Computed values

Ti2SiMoC4 in C2/m by DFT-HSE06 => calculated band gap 0.00 eV
C10H6Se2 in P-1, biaxially strained by +2% in the (001) plane, cell otherwise fixed by HSEsol => calculated band gap 3.14 eV